Calculated properties

Lu<sub>3</sub>ScGe<sub>4</sub> (space group Cm), (010) biaxial strain, ε = -1% by r²SCAN (remark: doubtful: the average over energy may be far from the value at the Fermi level itself, and can even change the other way) -> DOS within ~0.2 eV of E<sub>F</sub> 0.419 states/eV per atom
Cd3ZnS2Te2 (space group Pmm2) by Stillinger-Weber (force field) -> lowest zone-center optical phonon frequency (negative if imaginary) 58.22 cm⁻¹